K2Cd2STeSe (space group Cm, #8) | OFR2 (remark: doubtful) | hole mass (harmonic mean over directions): 0.558 m_e
Mo2SSe2Te (space group C2/m, #12) | MGGAC | hole mass (harmonic mean over directions): 1.230 m_e